Relaxed structures from a DFT study of these cases, among others:
- a bilayer of GaSe-type Ga2SSe (S-Ga-Ga-Se from the bottom) in AbbA BaaB stacking; sites lettered from the bottom, anions in capitals
- a bilayer of GaSe-type Ga2SSe (S-Ga-Ga-Se from the bottom) in AbbA CbbC stacking; sites lettered from the bottom, anions in capitals
- a bilayer of GaSe-type Ga2SSe (S-Ga-Ga-Se from the bottom) midway between AbbA BaaB and AbbA CbbC stacking; sites lettered from the bottom, anions in capitals
- a bilayer of GaSe-type Ga2SSe (S-Ga-Ga-Se from the bottom) in AbbA AccA stacking; sites lettered from the bottom, anions in capitals
- a bilayer of GaSe-type Ga2SSe (S-Ga-Ga-Se from the bottom) sliding from AbbA BaaB to AbbA CbbC stacking; sites lettered from the bottom, anions in capitals
- a bilayer of GaSe-type Ga2SSe (S-Ga-Ga-Se from the bottom) with its upper layer shifted 1/6 of the cell's long diagonal from AbbA AccA stacking; sites lettered from the bottom, anions in capitals
- a bilayer of GaSe-type Ga2SSe (S-Ga-Ga-Se from the bottom) with its upper layer shifted 5/12 of the cell's long diagonal from AbbA AccA stacking; sites lettered from the bottom, anions in capitals
- a bilayer of GaSe-type Ga2SSe (S-Ga-Ga-Se from the bottom) with its upper layer shifted 7/12 of the cell's long diagonal from AbbA AccA stacking; sites lettered from the bottom, anions in capitals

They can include metastable forms, forms that only their symmetry keeps from distorting, and reference structures, such as a clean host or a free molecule. Many lattices were held, and may come from another functional.

A free-standing sheet (4 Ga, 2 S and 2 Se atoms), relaxed in r2SCAN+rVV10:
8
Lattice="3.1732 -1.8321 0 3.1732 1.8321 0 0 0 27" pbc="T T F"
S 0 0 6.881
Ga 2.115 0 7.917
Ga 2.115 0 10.352
Se 0 0 11.554
S 0 0 15.447
Ga 4.231 0 16.483
Ga 4.231 0 18.917
Se 0 0 20.119

A free-standing sheet (4 Ga, 2 S and 2 Se atoms), relaxed in r2SCAN+rVV10 with the layers' lateral shift held:
8
Lattice="3.1732 -1.8321 0 3.1732 1.8321 0 0 0 27" pbc="T T F"
S 0.011 0 7.019
Ga 2.126 0 8.055
Ga 2.106 0 10.49
Se 6.334 0 11.693
S 1.071 0 15.309
Ga 5.299 0 16.344
Ga 5.277 0 18.779
Se 1.046 0 19.98

A free-standing sheet (4 Ga, 2 S and 2 Se atoms), relaxed in r2SCAN+rVV10:
8
Lattice="3.1732 -1.8321 0 3.1732 1.8321 0 0 0 27" pbc="T T F"
S 0 0 7.192
Ga 2.115 0 8.227
Ga 2.115 0 10.662
Se 0 0 11.863
S 2.115 0 15.137
Ga 0 0 16.172
Ga 0 0 18.607
Se 2.115 0 19.808

A free-standing sheet (4 Ga, 2 S and 2 Se atoms), relaxed in r2SCAN+rVV10 with the layers' lateral shift held:
8
Lattice="3.1732 -1.8321 0 3.1732 1.8321 0 0 0 27" pbc="T T F"
S 6.341 0 7.163
Ga 2.109 0 8.199
Ga 2.121 0 10.634
Se 0.006 0 11.835
S 2.638 0 15.165
Ga 0.523 0 16.201
Ga 0.535 0 18.635
Se 2.65 0 19.837

A free-standing sheet (4 Ga, 2 S and 2 Se atoms), relaxed in r2SCAN+rVV10 with the layers' lateral shift held:
8
Lattice="3.1732 -1.8321 0 3.1732 1.8321 0 0 0 27" pbc="T T F"
S 6.344 0 7.146
Ga 2.113 0 8.182
Ga 2.119 0 10.617
Se 0.001 0 11.818
S 3.172 0 15.183
Ga 1.054 0 16.218
Ga 1.06 0 18.652
Se 3.175 0 19.854

A free-standing sheet (4 Ga, 2 S and 2 Se atoms), relaxed in r2SCAN+rVV10 with the layers' lateral shift held:
8
Lattice="3.1732 -1.8321 0 3.1732 1.8321 0 0 0 27" pbc="T T F"
S 0.003 0 7.17
Ga 2.118 0 8.206
Ga 2.114 0 10.64
Se 6.342 0 11.842
S 3.706 0 15.159
Ga 1.588 0 16.194
Ga 1.584 0 18.629
Se 3.699 0 19.83

A free-standing sheet (4 Ga, 2 S and 2 Se atoms), relaxed in r2SCAN+rVV10:
8
Lattice="3.1732 -1.8321 0 3.1732 1.8321 0 0 0 27" pbc="T T F"
S 0 0 7.203
Ga 2.115 0 8.239
Ga 2.115 0 10.674
Se 0 0 11.875
S 4.231 0 15.126
Ga 2.115 0 16.161
Ga 2.115 0 18.595
Se 4.231 0 19.797

A free-standing sheet (4 Ga, 2 S and 2 Se atoms), relaxed in r2SCAN+rVV10 with the layers' lateral shift held:
8
Lattice="3.1732 -1.8321 0 3.1732 1.8321 0 0 0 27" pbc="T T F"
S 6.336 0 7.018
Ga 2.105 0 8.054
Ga 2.124 0 10.489
Se 0.013 0 11.691
S 5.276 0 15.31
Ga 3.165 0 16.346
Ga 3.184 0 18.78
Se 5.299 0 19.982

A free-standing sheet (4 Ga, 2 S and 2 Se atoms), relaxed in rev-vdW-DF2:
8
Lattice="3.1979 -1.8463 0 3.1979 1.8463 0 0 0 27" pbc="T T F"
S 0 0 6.873
Ga 2.132 0 7.924
Ga 2.132 0 10.376
Se 0 0 11.6
S 0 0 15.401
Ga 4.264 0 16.453
Ga 4.264 0 18.905
Se 0 0 20.127

A free-standing sheet (4 Ga, 2 S and 2 Se atoms), relaxed in rev-vdW-DF2 with the layers' lateral shift held:
8
Lattice="3.1979 -1.8463 0 3.1979 1.8463 0 0 0 27" pbc="T T F"
S 0.011 0 7.002
Ga 2.143 0 8.053
Ga 2.123 0 10.505
Se 6.383 0 11.729
S 1.079 0 15.271
Ga 5.339 0 16.324
Ga 5.319 0 18.776
Se 1.055 0 19.998

A free-standing sheet (4 Ga, 2 S and 2 Se atoms), relaxed in rev-vdW-DF2:
8
Lattice="3.1979 -1.8463 0 3.1979 1.8463 0 0 0 27" pbc="T T F"
S 0 0 7.169
Ga 2.132 0 8.22
Ga 2.132 0 10.672
Se 0 0 11.895
S 2.132 0 15.105
Ga 0 0 16.157
Ga 0 0 18.609
Se 2.132 0 19.831

A free-standing sheet (4 Ga, 2 S and 2 Se atoms), relaxed in rev-vdW-DF2 with the layers' lateral shift held:
8
Lattice="3.1979 -1.8463 0 3.1979 1.8463 0 0 0 27" pbc="T T F"
S 6.391 0 7.144
Ga 2.127 0 8.195
Ga 2.137 0 10.647
Se 0.005 0 11.87
S 2.659 0 15.13
Ga 0.528 0 16.183
Ga 0.538 0 18.635
Se 2.67 0 19.857

A free-standing sheet (4 Ga, 2 S and 2 Se atoms), relaxed in rev-vdW-DF2 with the layers' lateral shift held:
8
Lattice="3.1979 -1.8463 0 3.1979 1.8463 0 0 0 27" pbc="T T F"
S 6.395 0 7.127
Ga 2.131 0 8.178
Ga 2.134 0 10.63
Se 0 0 11.853
S 3.198 0 15.147
Ga 1.063 0 16.2
Ga 1.067 0 18.651
Se 3.199 0 19.873

A free-standing sheet (4 Ga, 2 S and 2 Se atoms), relaxed in rev-vdW-DF2 with the layers' lateral shift held:
8
Lattice="3.1979 -1.8463 0 3.1979 1.8463 0 0 0 27" pbc="T T F"
S 0.004 0 7.161
Ga 2.136 0 8.212
Ga 2.13 0 10.664
Se 6.39 0 11.887
S 3.737 0 15.113
Ga 1.601 0 16.165
Ga 1.595 0 18.617
Se 3.727 0 19.84

A free-standing sheet (4 Ga, 2 S and 2 Se atoms), relaxed in rev-vdW-DF2:
8
Lattice="3.1979 -1.8463 0 3.1979 1.8463 0 0 0 27" pbc="T T F"
S 0 0 7.202
Ga 2.132 0 8.253
Ga 2.132 0 10.706
Se 0 0 11.928
S 4.264 0 15.072
Ga 2.132 0 16.124
Ga 2.132 0 18.576
Se 4.264 0 19.798

A free-standing sheet (4 Ga, 2 S and 2 Se atoms), relaxed in rev-vdW-DF2 with the layers' lateral shift held:
8
Lattice="3.1979 -1.8463 0 3.1979 1.8463 0 0 0 27" pbc="T T F"
S 6.385 0 7.005
Ga 2.122 0 8.056
Ga 2.14 0 10.508
Se 0.013 0 11.732
S 5.317 0 15.269
Ga 3.19 0 16.321
Ga 3.208 0 18.773
Se 5.341 0 19.995

A free-standing sheet (4 Ga, 2 S and 2 Se atoms), relaxed in optB86b-vdW:
8
Lattice="3.1901 -1.8418 0 3.1901 1.8418 0 0 0 27" pbc="T T F"
S 0 0 6.877
Ga 2.127 0 7.931
Ga 2.127 0 10.379
Se 0 0 11.606
S 0 0 15.395
Ga 4.254 0 16.45
Ga 4.254 0 18.897
Se 0 0 20.122

A free-standing sheet (4 Ga, 2 S and 2 Se atoms), relaxed in optB86b-vdW with the layers' lateral shift held:
8
Lattice="3.1901 -1.8418 0 3.1901 1.8418 0 0 0 27" pbc="T T F"
S 0.012 0 7.006
Ga 2.139 0 8.06
Ga 2.117 0 10.508
Se 6.366 0 11.735
S 1.078 0 15.266
Ga 5.328 0 16.321
Ga 5.304 0 18.769
Se 1.051 0 19.994

A free-standing sheet (4 Ga, 2 S and 2 Se atoms), relaxed in optB86b-vdW:
8
Lattice="3.1901 -1.8418 0 3.1901 1.8418 0 0 0 27" pbc="T T F"
S 0 0 7.17
Ga 2.127 0 8.223
Ga 2.127 0 10.671
Se 0 0 11.897
S 2.127 0 15.103
Ga 0 0 16.158
Ga 0 0 18.606
Se 2.127 0 19.831

A free-standing sheet (4 Ga, 2 S and 2 Se atoms), relaxed in optB86b-vdW with the layers' lateral shift held:
8
Lattice="3.1901 -1.8418 0 3.1901 1.8418 0 0 0 27" pbc="T T F"
S 6.375 0 7.144
Ga 2.121 0 8.198
Ga 2.132 0 10.645
Se 0.005 0 11.871
S 2.653 0 15.129
Ga 0.526 0 16.184
Ga 0.537 0 18.632
Se 2.664 0 19.857

A free-standing sheet (4 Ga, 2 S and 2 Se atoms), relaxed in optB86b-vdW with the layers' lateral shift held:
8
Lattice="3.1901 -1.8418 0 3.1901 1.8418 0 0 0 27" pbc="T T F"
S 6.379 0 7.129
Ga 2.125 0 8.182
Ga 2.129 0 10.63
Se 0 0 11.856
S 3.19 0 15.144
Ga 1.061 0 16.199
Ga 1.065 0 18.647
Se 3.192 0 19.872

A free-standing sheet (4 Ga, 2 S and 2 Se atoms), relaxed in optB86b-vdW with the layers' lateral shift held:
8
Lattice="3.1901 -1.8418 0 3.1901 1.8418 0 0 0 27" pbc="T T F"
S 0.004 0 7.16
Ga 2.131 0 8.213
Ga 2.125 0 10.661
Se 6.374 0 11.887
S 3.728 0 15.113
Ga 1.597 0 16.168
Ga 1.591 0 18.616
Se 3.718 0 19.841

A free-standing sheet (4 Ga, 2 S and 2 Se atoms), relaxed in optB86b-vdW:
8
Lattice="3.1901 -1.8418 0 3.1901 1.8418 0 0 0 27" pbc="T T F"
S 0 0 7.197
Ga 2.127 0 8.251
Ga 2.127 0 10.699
Se 0 0 11.923
S 4.254 0 15.076
Ga 2.127 0 16.131
Ga 2.127 0 18.579
Se 4.254 0 19.804

A free-standing sheet (4 Ga, 2 S and 2 Se atoms), relaxed in optB86b-vdW with the layers' lateral shift held:
8
Lattice="3.1901 -1.8418 0 3.1901 1.8418 0 0 0 27" pbc="T T F"
S 6.369 0 7.007
Ga 2.116 0 8.061
Ga 2.135 0 10.509
Se 0.014 0 11.736
S 5.303 0 15.265
Ga 3.181 0 16.321
Ga 3.201 0 18.768
Se 5.328 0 19.993

A free-standing sheet (4 Ga, 2 S and 2 Se atoms), relaxed in LDA:
8
Lattice="3.1352 -1.8101 0 3.1352 1.8101 0 0 0 27" pbc="T T F"
S 0 0 6.962
Ga 2.09 0 8.002
Ga 2.09 0 10.408
Se 0 0 11.618
S 0 0 15.383
Ga 4.18 0 16.425
Ga 4.18 0 18.831
Se 0 0 20.038

A free-standing sheet (4 Ga, 2 S and 2 Se atoms), relaxed in LDA with the layers' lateral shift held:
8
Lattice="3.1352 -1.8101 0 3.1352 1.8101 0 0 0 27" pbc="T T F"
S 0.008 0 7.096
Ga 2.097 0 8.136
Ga 2.084 0 10.543
Se 6.262 0 11.752
S 1.054 0 15.249
Ga 5.232 0 16.291
Ga 5.218 0 18.697
Se 1.037 0 19.904

A free-standing sheet (4 Ga, 2 S and 2 Se atoms), relaxed in LDA:
8
Lattice="3.1352 -1.8101 0 3.1352 1.8101 0 0 0 27" pbc="T T F"
S 0 0 7.293
Ga 2.09 0 8.333
Ga 2.09 0 10.74
Se 0 0 11.949
S 2.09 0 15.05
Ga 0 0 16.093
Ga 0 0 18.5
Se 2.09 0 19.707

A free-standing sheet (4 Ga, 2 S and 2 Se atoms), relaxed in LDA with the layers' lateral shift held:
8
Lattice="3.1352 -1.8101 0 3.1352 1.8101 0 0 0 27" pbc="T T F"
S 6.265 0 7.264
Ga 2.085 0 8.304
Ga 2.095 0 10.711
Se 0.005 0 11.92
S 2.607 0 15.08
Ga 0.517 0 16.123
Ga 0.528 0 18.529
Se 2.618 0 19.736

A free-standing sheet (4 Ga, 2 S and 2 Se atoms), relaxed in LDA with the layers' lateral shift held:
8
Lattice="3.1352 -1.8101 0 3.1352 1.8101 0 0 0 27" pbc="T T F"
S 6.268 0 7.243
Ga 2.088 0 8.283
Ga 2.093 0 10.69
Se 0.001 0 11.899
S 3.134 0 15.102
Ga 1.042 0 16.144
Ga 1.048 0 18.55
Se 3.138 0 19.758

A free-standing sheet (4 Ga, 2 S and 2 Se atoms), relaxed in LDA with the layers' lateral shift held:
8
Lattice="3.1352 -1.8101 0 3.1352 1.8101 0 0 0 27" pbc="T T F"
S 0.003 0 7.279
Ga 2.093 0 8.32
Ga 2.088 0 10.726
Se 6.266 0 11.935
S 3.662 0 15.065
Ga 1.569 0 16.107
Ga 1.565 0 18.514
Se 3.655 0 19.721

A free-standing sheet (4 Ga, 2 S and 2 Se atoms), relaxed in LDA:
8
Lattice="3.1352 -1.8101 0 3.1352 1.8101 0 0 0 27" pbc="T T F"
S 0 0 7.326
Ga 2.09 0 8.366
Ga 2.09 0 10.773
Se 0 0 11.981
S 4.18 0 15.019
Ga 2.09 0 16.061
Ga 2.09 0 18.467
Se 4.18 0 19.675

A free-standing sheet (4 Ga, 2 S and 2 Se atoms), relaxed in LDA with the layers' lateral shift held:
8
Lattice="3.1352 -1.8101 0 3.1352 1.8101 0 0 0 27" pbc="T T F"
S 6.264 0 7.094
Ga 2.084 0 8.135
Ga 2.095 0 10.541
Se 0.007 0 11.751
S 5.218 0 15.25
Ga 3.13 0 16.292
Ga 3.141 0 18.698
Se 5.232 0 19.906

A free-standing sheet (4 Ga, 2 S and 2 Se atoms), relaxed in r2SCAN+rVV10 with the layers' lateral shift held:
8
Lattice="3.1732 -1.8321 0 3.1732 1.8321 0 0 0 27" pbc="T T F"
S 3.172 1.819 7.093
Ga 2.115 -0.013 8.129
Ga 2.117 0.011 10.564
Se 3.174 -1.817 11.766
S 3.173 0.446 15.236
Ga 1.055 0.45 16.271
Ga 1.059 0.468 18.706
Se 3.175 0.468 19.907
